| crystal | symmetry | method | smallest direct bandgap in single-shot GW (G₀W₀) with spin–orbit effects [eV] | calculated offset of the smallest direct gap above the band gap in G0W0 with SOC [eV] |
|---|---|---|---|---|
| Rb2BiH | Pnma, #62 | G₀W₀@r²SCAN (with r²SCAN's spin-orbit coupling added) | 1.72 | 0.00 |
| cubic BaF2 | Fm-3m | G₀W₀@r²SCAN (with r²SCAN's spin-orbit coupling added) | 10.59 | 0.10 |
| RbBrCl2 | Pnma | G₀W₀@r²SCAN (with r²SCAN's spin-orbit coupling added) | 5.34 | 0.03 |
| PbB4O7 | Pmn21 | G₀W₀@r²SCAN (with r²SCAN's spin-orbit coupling added) | 6.72 | 0.59 |
| Sn2SiSe4 | Pc, #7 | G₀W₀@r²SCAN (with r²SCAN's spin-orbit coupling added) | 2.07 | 0.13 |
| KAuF4 | I4/mcm, #140 | G₀W₀@r²SCAN (with r²SCAN's spin-orbit coupling added) | 6.70 | 0.01 |
| Ba2Ca2P2O | I4/mmm, #139 | G₀W₀@r²SCAN (with r²SCAN's spin-orbit coupling added) | 1.45 | 0.00 |